Computed values

Q: What does DFT (r2SCAN) give for Ba13Ni2Zn4 [Immm]?
A: The volume is 46.6 Å³ per atom.

Q: What does r2SCAN+U give for PuVO$_{4}$ [I4$_{1}$/amd, no. 141]?
A: The volume is 14.2 Å³ per atom.

Q: What does DFT (r2SCAN) give for MgTi$_{2}$O$_{2}$(PO$_{4}$)$_{2}$ [P2$_{1}$/c, no. 14]?
A: The volume is 11.6 Å³ per atom.

Q: What does DFT (r2SCAN) give for Nb$_{4}$Hg [R$\bar{3}$m, no. 166]?
A: The volume is 18.6 Å³ per atom.